1. tetragonal Co2YSi2 (cobalt yttrium silicide) (space group No. 139), using the Co2HfSi2 cell parameters: DFT (PBE) resistivity times mean free path, ρλ (along c) 10.15 10⁻¹⁶ Ω m²
2. ZrNb2CN2 (space group P-3m1): DFT (PBE) resistivity times mean free path, ρλ (along c) 8.609 10⁻¹⁶ Ω m²
3. MoPdGe (space group P4/nmm), on the lattice of IrPdGe: DFT (PBE) resistivity times mean free path, ρλ (along c) 12.70 10⁻¹⁶ Ω m²
4. tetragonal CHfN2Zr2 (space group No. 107): DFT (PBE) resistivity times mean free path, ρλ (along c) 19.44 10⁻¹⁶ Ω m²
5. hexagonal CW: DFT (PBEsol) resistivity times mean free path, ρλ (along c) 28.13 10⁻¹⁶ Ω m²
6. hexagonal TaSe2 (tantalum selenide) (space group No. 194): PBE+D3(BJ) resistivity times mean free path, ρλ (along c) 85.95 10⁻¹⁶ Ω m²
7. rhombohedral Li-In compound Li3In2 (space group No. 166): DFT (PBE) resistivity times mean free path, ρλ (along c) 23.32 10⁻¹⁶ Ω m²
8. NiCu (space group P-6m2): DFT (PBEsol) resistivity times mean free path, ρλ (along c) 10.54 10⁻¹⁶ Ω m²
9. tetragonal Hf2Si (hafnium silicide) (space group No. 140): DFT (PBEsol) resistivity times mean free path, ρλ (along c) 10.96 10⁻¹⁶ Ω m²
10. trigonal HfTe2 (hafnium telluride) (space group No. 164): PBE+D3(BJ) resistivity times mean free path, ρλ (along c) 78.49 10⁻¹⁶ Ω m²
11. tetragonal SrRh2P2 (strontium rhodium phosphide) (space group No. 139), using the BaRh2P2 cell parameters: DFT (PBE) resistivity times mean free path, ρλ (along c) 16.41 10⁻¹⁶ Ω m²
12. ZrMoTe4 (space group P-6m2): rev-vdW-DF2 resistivity times mean free path, ρλ (along c) 378.8 10⁻¹⁶ Ω m²